First-principles data

monoclinic TiSiCO6 (P2)
functional: HSE06
remark: doubtful: it includes the strain energy of another functional's geometry
energy of mixing from TiSi2O6 and TiC2O6 in the C222 structure: -5.243 meV/atom